Computed values

[r2SCAN+rVV10] (CO2)(SO2F2) in P42cm, (103) surface: specific surface energy = 0.12 J/m^2
[r2SCAN] Ti8Os4Ir8Ge3Si5 in R3m, (0001) surface (remark: may be polar): specific surface energy = 2.17 J/m^2
[r2SCAN] K2SiO3 in Cmce, No. 64, (041)-oriented surface: specific surface energy = 0.33 J/m^2
[r2SCAN] SrNiGa2Ge in I4mm, No. 107, (110)-oriented surface, spin-restricted: specific surface energy = 1.03 J/m^2
[r2SCAN] Sr2GaTaO6 in I4/m, No. 87, (121)-oriented surface: specific surface energy = 1.42 J/m^2
[r2SCAN] Fe2Co3 in I4/mmm, No. 139, (001)-oriented surface: specific surface energy = 2.82 J/m^2
[r2SCAN] Ru2B in P6_3/mmc, No. 194, (10-10)-oriented surface: specific surface energy = 2.86 J/m^2
[PBEsol] CoNiSi2 in P2_1, No. 4, (10-2)-oriented surface, spin-restricted: specific surface energy = 1.67 J/m^2
[r2SCAN] La2NiGeO6 in R-3, No. 148, (01-18)-oriented surface: specific surface energy = 1.39 J/m^2
[r2SCAN] BaBeO2 in I-42d, No. 122, (213)-oriented surface (remark: perhaps lowered by a distortion): specific surface energy = 0.26 J/m^2
[r2SCAN] PtSn4 in P3121, (10-10) surface: specific surface energy = 0.52 J/m^2
[r2SCAN] ZnSiP2 in Pca2_1, No. 29, (100)-oriented surface: specific surface energy = 1.09 J/m^2
[r2SCAN] V5Mn2Ru in P4/mmm, No. 123, (312)-oriented surface: specific surface energy = 2.86 J/m^2
[r2SCAN] Co9Ga8Sb2 in P-1, No. 2, (1-30)-oriented surface: specific surface energy = 1.15 J/m^2
[r2SCAN] MgRu in P4/nmm, (001) surface: specific surface energy = 0.67 J/m^2
[r2SCAN] MgRuAl2 in Fm-3m, No. 225, (311)-oriented surface (remark: perhaps lowered by a distortion): specific surface energy = 1.09 J/m^2
[r2SCAN] Cu2ThTi2O7 in Cmcm, (100) surface: specific surface energy = 0.30 J/m^2
[r2SCAN] HfAuIn in F-43m, No. 216, (331)-oriented surface (remark: may be polar): specific surface energy = 1.69 J/m^2
[r2SCAN] CuBi in Pmma, (001) surface: specific surface energy = 0.09 J/m^2
[r2SCAN+rVV10] CdIn35Bi35O in Pm, No. 6, (001)-oriented surface: specific surface energy = 0.30 J/m^2
[r2SCAN] WCS in P63mc, (10-11) surface (remark: may be polar): specific surface energy = 1.84 J/m^2
[r2SCAN] Ca2ThO3 in P6_3/mmc, No. 194, (10-11)-oriented surface: specific surface energy = 1.02 J/m^2
[r2SCAN] TlLaO3 in P63cm, (10-10) surface: specific surface energy = 0.83 J/m^2
[r2SCAN] Mg2CdS3 in P-3m1, (10-12) surface: specific surface energy = 0.46 J/m^2